Simulation summary

PET-OMat-S (machine-learned potential) predicts that ordered Hf<sub>0.5</sub>TiZr<sub>1.5</sub>N<sub>2</sub> (space group Cm) has a ΔH<sub>f</sub> of -1.4 eV/atom.
LDA predicts that NbCoPb (space group F-43m) (remark: doubtful: it includes the strain energy of another functional's geometry) has a ΔH<sub>f</sub> of -0.1 eV/atom.
PBE predicts that TiSn<sub>2</sub>S<sub>4</sub>Se<sub>2</sub> (space group Cm) (remark: doubtful: it includes the strain energy of another functional's geometry) has a ΔH<sub>f</sub> of -0.6 eV/atom.
MACE-MPA-0 (machine-learned potential) gives LiSbSn2O6 (space group R3) a ΔH<sub>f</sub> of -1.7 eV/atom.
PET-OMat-S (machine-learned potential) predicts that Fe2CoNi3 (space group C2) has a ΔH<sub>f</sub> of 0.0 eV/atom.
PET-OMat-S (machine-learned potential) predicts that a two-dimensional crystal of NbSnSe<sub>2</sub>Te<sub>2</sub> (space group P2/m) (1-layer) (remark: doubtful: it includes the strain energy of another functional's geometry) has a ΔH<sub>f</sub> of -0.4 eV/atom.
PET-OMAD-S (machine-learned potential) gives Ti<sub>2</sub>Nb<sub>5</sub> (space group C2/m) a ΔH<sub>f</sub> of 0.0 eV/atom.
SCAN gives HfZr<sub>2</sub>S<sub>6</sub> (space group P-3m1) (remark: doubtful: it includes the strain energy of another functional's geometry) a ΔH<sub>f</sub> of -1.5 eV/atom.
PBE gives Ba<sub>2</sub>ZnTeO<sub>6</sub> (space group Fm-3m) a ΔH<sub>f</sub> of -1.8 eV/atom.
PBE gives ordered Cs<sub>1.5</sub>K<sub>0.5</sub>AgBi (space group Pm) a ΔH<sub>f</sub> of -0.3 eV/atom.
r²SCAN+D3(BJ) predicts that GaBAl6P8 (space group P1) (remark: doubtful: it includes the strain energy of another functional's geometry) has a ΔH<sub>f</sub> of -0.6 eV/atom.
revTPSS predicts that Hf3ZrN4 (space group Pm-3m) has a ΔH<sub>f</sub> of -1.9 eV/atom.